Computed values

| Compound | Space group | System | Method | Remark | Result |
|---|---|---|---|---|---|
| F$_2$ on the bare InP(110) surface | - | coverage 0.68 per nm², reacted: split into F (on P) and F (on In), 1 F-F bond opened | r²SCAN+rVV10 | this method missed its lab check | E$_{ads}$ for reactive adsorption from the gas phase (negative if exothermic) -6.24 eV |
| indium-doped zinc blende Ga$_{0.75}$Sc$_{0.25}$N, 4.17 at.% on the cation sublattice | - | stress-free, Ga$_{34}$Sc$_{12}$In$_2$N$_{48}$ SQS supercell, one configuration | GGA-PBEsol | not checked against measurements | ΔE vs. wurtzite (B4) 48.1 meV per formula unit |
| defect complex of an oxygen vacancy and an added hydrogen atom near the a-SiO$_2$/a-InGaZnO$_4$ heterointerface | - | at a depth of 3.3 Å in amorphous InGaZnO$_4$ from interface 1 | HISS | one site in one model; includes a wider rearrangement of the stack; a lower structure may be missing; the passivant doesn't stay bonded at the defect; its depth differs with its charge; not checked against measurements | E$_b$(H) at E$_F$ = E$_V$ of a-InGaZnO$_4$ (vs. free H atom, E$_b$ > 0 means bound) 5.69 eV; energy gain on capture of a free H atom (positive if bound), Fermi level at the centre of the a-InGaZnO$_4$ gap 3.92 eV |
| a-InZnO (In:Zn = 5:1) | - | O atom (bonded to 3 In and 1 Zn at 2.03 to 2.21 Å), pristine, quenched model 1 | HSE06 on r²SCAN geometries | such values missed their lab check; a learned potential made the glass; the sign means little, as η is near 1 | nuclear quadrupole coupling constant C_Q of ¹⁷O 2.12 MHz |
| CoSi | P2$_1$3 | one O atom captured by the Si monovacancy, O adjacent to 1 Si and 3 Co | r²SCAN | not checked against measurements | interstitial O–vacancy binding energy without zero-point correction (positive = attractive) 2.09 eV; interstitial O–vacancy binding energy including zero-point energy (positive = attractive) 2.12 eV |
| clean copper (100) surface | - | ordered monolayer of the thiol C11H24OS (R-SH → RS* + ½ H2, R = 11-hydroxyundecyl), coverage 4.51 molecules nm⁻², 2 per surface cell | rev-vdW-DF2 | this kind of calculation missed its lab check; without the metal adatoms that real thiolates bind; such changes were mostly too negative | work function change upon coating -1.88 eV |
| reaction Ru(Me-amd)2(CO)2(g) + SiCl4(g) → RuSi(s) + 2 CH3NCCH2(g) + 1/4 C2H4(g) + 3/2 HCN(g) + 2 CO(g) + 4 HCl(g) + 1/2 NH3(g) | - | Me-amd: N,N'-dimethylacetamidinate | RPBE//rev-vdW-DF2 | this method missed its lab check, putting depositions too far uphill | ΔE$_{rxn}$ (electronic) 7.88 eV; free energy of reaction, ΔG$_r$, at 200 °C and a partial pressure of 1 bar for each gas 1.10 eV; free energy of reaction, ΔG$_r$, at 300 °C and a partial pressure of 1 bar for each gas -0.13 eV; free energy of reaction, ΔG$_r$, at 400 °C and a partial pressure of 1 bar for each gas -1.36 eV |
| low-density non-crystalline InGaZnO$_4$ (mass density 5.53 g/cm³) | - | In atom (bonded to 5 O; 2.52 Å from the defect) at an O vacancy holding one H (charge +1; as H on metal; the missing O was bonded to 1 In and 2 Zn; nearest metals Zn at 1.5 Å, Zn at 1.6 Å, In at 2.5 Å, Ga at 2.9 Å and Zn at 3.4 Å) | r²SCAN | such values missed their lab check, which had only other elements; a learned potential made the glass | indium-115 quadrupolar coupling C_Q 149 MHz; EFG tensor asymmetry 0.69 |
| AlN | - | Be-for-Al substitution neighboring a vacancy on the Al sublattice (Be$_{Al}$–V$_{Al}$), total magnetization (μB): 0 for q = -2, 1 for q = -3 | DD-r²SCAN | the spin is unsure; may be a broken-symmetry spin state; the pair isn't bound at some charges | (2-/3-) CTL above the VBM 3.39 eV; (2-/3-) CTL below the CBM 3.25 eV |
| gas-phase ion-pair formation e⁻ + Rh(acac)(cod) → Rh(cod)⁺ + acac⁻ + e⁻ | - | acac: acetylacetonato, cod: 1,5-cyclooctadiene | PBE0-D3(BJ)//ωB97X-D3(BJ) | not checked against measurements | minimum energy thermochemically required for the reaction at 0 K 7.45 eV |
| C substituting for Si at the Σ5 (310)[001] symmetric tilt grain boundary in fluorite CoSi2 | - | GB solute coverage = 1.12 atoms nm⁻² | GGA-PBEsol | not checked against measurements; a lower structure may exist | segregation energy from the same sort of site in bulk CoSi$_2$ (negative if bound) at the most stable site -1.83 eV |
| Si | - | Al–vacancy pair (Al$_{Si}$–V$_{Si}$), charge -2, spin 1/2, about C2h symmetry, nucleus: Si with 3 Si at 2.35 to 2.41 Å and 1 Al at 2.74 Å, with the most spin, mean of 4 alike | PBEsol on HSE06 geometries | - | spin-up minus spin-down electron count in the atom's Voronoi cell 0.102 electrons |
| Al solutes at the symmetric Σ7 (21$\bar{3}$0)[0001] tilt boundary in hcp Ru | - | GB solute coverage = 1.64 atoms nm⁻² | GGA-PBEsol | the same calculation in r2SCAN missed its lab check | impurity segregation energy at its preferred segregation site, relative to its preferred site in bulk ruthenium (negative if bound) -0.84 eV |
| amorphous In-Ga-Zn oxide (In:Ga:Zn = 2:2:1) | - | In atom (with a share of the trapped electrons; neighbours O at 2.10, 2.15, 2.21 and 2.53 Å; nearest metal In at 2.83 Å; 4.74 Å from the defect) at interstitial H (charge -1; as a hydroxyl; nearest metals Ga at 2.4 Å, In at 2.6 Å, In at 2.7 Å, In at 3.2 Å and In at 3.2 Å) | r²SCAN | such values missed their lab check, which had only other elements; a learned potential made the glass; metals trap two of the electrons, and in HSE06 such forms are almost never as stable as charge +1; includes a lasting rearrangement of the glass | indium-115 quadrupolar coupling C_Q -288 MHz; EFG tensor asymmetry 0.12 |
| gaseous RuMeCl2⁻ | - | triplet, anion of: dichloro(methyl)ruthenium | ωB97M-V//ωB97X-D3(BJ) | - | ΔE$_{elec}$ (quintet − triplet) 0.46 eV |
| fcc Cu(111) / one sheet of graphene / fcc Cu(111) junction | - | listed from the bottom up, strained by up to 1.3%, close-packed rows parallel, the two leads aligned, taking the sheet's zigzag rows | r²SCAN+rVV10 | an idealized interface | interlayer spacing (between the lower Cu and the graphene) 3.23 Å; shortest Cu-C distance (between the lower Cu and the graphene) 3.23 Å |
| alpha-quartz SiO$_2$ | - | vacancy on the O sublattice (V$_{O}$), charge -1, spin 1/2, about C1 symmetry, nucleus: O with 2 Si at 1.61 to 1.63 Å, 4.23 Å from the atom with the most spin | r²SCAN on HSE06 geometries | a lower, rearranged state exists | electric quadrupole interaction constant eQV_zz/h of O-17 -5.00 MHz; spin-up minus spin-down electron count in the atom's Voronoi cell 0.006 electrons |
| Ni substituting for Si at the coincidence interface of Pnma NiSi(010) with Ta-terminated WC-type TaN(0001) | - | one antisite in an interface area of 1.42 nm², surface-cell ratio 5:19, relative rotation 7.4°, mismatch accommodated in TaN (3.5%, -3%) | r²SCAN | not checked against measurements; an idealized interface, with no sites tried inside the TaN; the host has moments that may be an artifact; the conductor would break within itself first | free-surface segregation energy from a substitutional site in bulk NiSi (negative if bound) (antisite atom on the TaN fracture surface) -1.02 eV |
| reaction Ir(C2H4)2(Cp)* → Ir(C2H4)(Cp)* + C2H4* on Al/Ir-terminated IrAl(110) | - | - | RPBE//rev-vdW-DF2 | this method puts whole depositions too far uphill | reaction energy with each species adsorbed separately -1.29 eV |
| wurtzite GaN with 8.33% of the anions replaced by As | - | fully relaxed Ga$_{48}$N$_{44}$As$_4$ supercell, single-domain | GGA-PBEsol | not checked against measurements | elastic stiffness C$_{11}$ 307 GPa; elastic stiffness C$_{12}$ 115 GPa; elastic stiffness C$_{13}$ 84 GPa; elastic stiffness C$_{33}$ 346 GPa; elastic stiffness C$_{44}$ 82 GPa |
| gaseous NbF5(NH3)⁻ | - | doublet, anion of: amminepentafluoroniobium | ωB97X-D3(BJ) | - | largest fluorine–niobium–nitrogen bond angle 178 deg |
| w-CoO(0001) with a bridging OH density of 5.7 × 10¹⁴ cm⁻² (Co native oxide model) | - | reaction MoO2Cl2 → MoO2Cl* + Cl* at a full inhibitor layer of acetic acid (bound by AcOH + OH* → C2H3O2* + H2O; 5.7 per nm²), slab cell with a surface area of 1.40 nm² | rev-vdW-DF2//r²SCAN+rVV10 | not checked against measurements; other bonds change too; this method nearly closes the oxide's gap | E(adsorbed products) − E(separated reactants) 0.68 eV |
| gas-phase reaction SnH3(SH) → SnH2 + H2S | - | - | ωB97M-V//PBE0-D3(BJ) | not checked against measurements | ΔrH(298 K) 128.9 kJ mol⁻¹; Gibbs energy change on reaction at 298 K and 1 bar 89 kJ mol⁻¹; Gibbs energy change on reaction at 500 K and 1 bar 62 kJ mol⁻¹; Gibbs energy change on reaction at 700 K and 1 bar 36 kJ mol⁻¹ |
| the reaction CH3N(C)CH2* → CH3N(C)CH* + H* on W(110) | - | - | optB88-vdW//rev-vdW-DF2 | not checked against measurements | reaction energy with each species adsorbed separately -0.35 eV |